First-principles data

At the DFT-LDA level, orthorhombic ordered Sr0.5Ca0.5ZrO3 (Imm2) shows a mean electron mass of 0.70 electron masses.
According to PBE+D3(BJ), a sheet of In8Te2Se5S (+3% uniaxial strain in its plane, at right angles to a shortest lattice vector, other dimensions held) has a mean electron mass of 0.17 electron masses.
According to DFT (PBEsol), tetragonal In6P3As2Sb (P-4m2) (at 8 GPa) has a mean electron mass of 0.04 electron masses.
According to LAK, hexagonal TiSiC2 (P63mc) has a mean electron mass of 0.73 electron masses.
At the DFT (PBEsol) level, monoclinic ordered Si0.5Ge0.5 (C2/m) (remark: doubtful) shows a mean electron mass of 0.28 electron masses.
At the DFT (PBEsol) level, rhombohedral BaSc2ZrO6 (R32) shows a mean electron mass of 0.66 electron masses.
According to GLLB-SC, rhombohedral Ca2PI (R-3m) has a mean electron mass of 0.49 electron masses.
According to mBJ, trigonal MgCdZn4O6 (P3m1) has a mean electron mass of 0.49 electron masses.